Computed values

According to DFT-PBEsol, TiWRh2 (space group P4/mmm, tetragonal) (+1.6% biaxial strain in the (001) plane, other dimensions held) (remark: doubtful) has an energy relative to the unstrained cell of 12.24 meV/atom.